Simulation summary

- Mo Σ5(310) grain boundary: r2SCAN (relaxing) grain boundary excess energy 1.85 J/m², grain boundary expansion 0.238 Å, specific resistance 0.6576 fΩ m²
- (10-12) boundary between two Ru grains: r2SCAN (on a learned potential's structure, coarse mesh) grain boundary excess energy 0.978 J/m²